reaction Ru(C6H6)(chd)(g) + 24 O3(g) → Ru(s) + 12 CO2(g) + 7 H2(g) + 24 O2(g), chd: 1,3-cyclohexadiene by optB88-vdW//rev-vdW-DF2 (remark: this method missed its lab check, putting depositions too far uphill) -> ΔE$_{elec}$ of reaction -81.24 eV, reaction free energy at 200 °C with each gas at 1 bar -93.82 eV, reaction free energy at 300 °C with each gas at 1 bar -96.28 eV, reaction free energy at 400 °C with each gas at 1 bar -98.71 eV
reaction Rh(EtCp)(CO)2(g) + 2 N2O(g) → Rh(s) + cyclo[C(CHCH3)CHCHCHCH](g) + 2 CO2(g) + 1/2 H2(g) + 2 N2(g) by r2SCAN+rVV10//rev-vdW-DF2 (remark: this method missed its lab check, putting depositions too far uphill) -> ΔE$_{elec}$ of reaction -4.49 eV, reaction free energy at 200 °C with each gas at 1 bar -6.32 eV, reaction free energy at 300 °C with each gas at 1 bar -6.65 eV, reaction free energy at 400 °C with each gas at 1 bar -6.99 eV
reaction 3 Ir(CH2CHCH2)3(g) + 5 SiH3CH3(g) → Ir3Si5(s) + 9 CH3CHCH2(g) + 5/2 C2H4(g) + 11/2 H2(g) by RPBE//rev-vdW-DF2 (remark: this method missed its lab check, putting depositions too far uphill) -> ΔE$_{elec}$ of reaction -8.31 eV, reaction free energy at 200 °C with each gas at 1 bar -14.74 eV, reaction free energy at 300 °C with each gas at 1 bar -16.05 eV, reaction free energy at 400 °C with each gas at 1 bar -17.35 eV
the reaction Ni(PF3)4(g) + 2 SiH2Cl2(g) → NiSi2(s) + 4 PF3(g) + 4 HCl(g) by r2SCAN+rVV10//rev-vdW-DF2 (remark: this method missed its lab check, putting depositions too far uphill) -> ΔE$_{elec}$ of reaction 4.54 eV, reaction free energy at 200 °C with each gas at 1 bar 0.87 eV, reaction free energy at 300 °C with each gas at 1 bar 0.17 eV, reaction free energy at 400 °C with each gas at 1 bar -0.51 eV
reaction [RuCl2(CO)3]2(g) + 26/3 SiH2I2(g) → Ru2Si3(s) + 13/3 SiI4(g) + 4/3 SiHCl3(g) + 6 CO(g) + 8 H2(g) by rev-vdW-DF2 (remark: this method missed its lab check, putting depositions too far uphill) -> ΔE$_{elec}$ of reaction -0.47 eV, reaction free energy at 200 °C with each gas at 1 bar -6.47 eV, reaction free energy at 300 °C with each gas at 1 bar -7.58 eV, reaction free energy at 400 °C with each gas at 1 bar -8.70 eV
reaction MoCp(CO)2(NO)(g) + 2 O2(g) → Mo(s) + 7 CO(g) + 5/2 H2(g) + 1/2 N2(g) by optB88-vdW//rev-vdW-DF2 (remark: this method missed its lab check, putting depositions too far uphill) -> ΔE$_{elec}$ of reaction -1.77 eV, reaction free energy at 200 °C with each gas at 1 bar -7.45 eV, reaction free energy at 300 °C with each gas at 1 bar -8.46 eV, reaction free energy at 400 °C with each gas at 1 bar -9.48 eV
reaction TiCl4(g) + 1/2 Si2Cl6(g) + 7/2 H2(g) → TiSi(s) + 7 HCl(g) by RPBE//rev-vdW-DF2 (remark: this method missed its lab check, putting depositions too far uphill) -> ΔE$_{elec}$ of reaction 5.18 eV, reaction free energy at 200 °C with each gas at 1 bar 3.79 eV, reaction free energy at 300 °C with each gas at 1 bar 3.50 eV, reaction free energy at 400 °C with each gas at 1 bar 3.21 eV
the reaction 3/2 Zn(C2H5)2(g) + 1/2 [IrCl3]2(g) → Ir(s) + 3/2 ZnCl2(g) + 3/2 C2H4(g) + 3/2 C2H6(g) by RPBE//rev-vdW-DF2 (remark: this method missed its lab check, putting depositions too far uphill) -> ΔE$_{elec}$ of reaction -4.19 eV, reaction free energy at 200 °C with each gas at 1 bar -5.77 eV, reaction free energy at 300 °C with each gas at 1 bar -6.07 eV, reaction free energy at 400 °C with each gas at 1 bar -6.38 eV
reaction 2 Al(CH3)2Cl(g) + 1/3 [CuI]3(g) → Cu(s) + Al(CH3)2I(g) + Al(CH3)Cl2(g) + CH3(g) by optB88-vdW//rev-vdW-DF2 (remark: this method missed its lab check, putting depositions too far uphill) -> ΔE$_{elec}$ of reaction 1.01 eV, reaction free energy at 200 °C with each gas at 1 bar 0.57 eV, reaction free energy at 300 °C with each gas at 1 bar 0.49 eV, reaction free energy at 400 °C with each gas at 1 bar 0.42 eV
reaction Co(acac)2(g) + 3 AlH(CH3)2(g) → CoAl(s) + 2 AlH2(CH3)(g) + 2 CH2CCHCCH(g) + 4 CO(g) + 17/2 H2(g), acac: acetylacetonate by rev-vdW-DF2 (remark: this method missed its lab check, putting depositions too far uphill) -> ΔE$_{elec}$ of reaction 14.94 eV, reaction free energy at 200 °C with each gas at 1 bar 4.71 eV, reaction free energy at 300 °C with each gas at 1 bar 3.02 eV, reaction free energy at 400 °C with each gas at 1 bar 1.32 eV
reaction WOF4(g) + 5 SiH3Cl(g) → WSi2(s) + 2 SiF2(g) + SiO(g) + 5 H2(g) + 5 HCl(g) by r2SCAN+rVV10//rev-vdW-DF2 (remark: this method missed its lab check, putting depositions too far uphill) -> ΔE$_{elec}$ of reaction 4.72 eV, reaction free energy at 200 °C with each gas at 1 bar 0.29 eV, reaction free energy at 300 °C with each gas at 1 bar -0.56 eV, reaction free energy at 400 °C with each gas at 1 bar -1.41 eV
the reaction 74/7 Ni2Si(s) + Ni(tmeda)Cl2(g) → 5/7 Ni31Si12(s) + 1/2 Si3N4(s) + 2 C(s) + 1/2 SiCl4(g) + 4 CH4(g), tmeda: tetramethylethylenediamine by RPBE//rev-vdW-DF2 (remark: this method missed its lab check, putting depositions too far uphill) -> ΔE$_{elec}$ of reaction -4.91 eV, reaction free energy at 200 °C with each gas at 1 bar -7.65 eV, reaction free energy at 300 °C with each gas at 1 bar -8.13 eV, reaction free energy at 400 °C with each gas at 1 bar -8.60 eV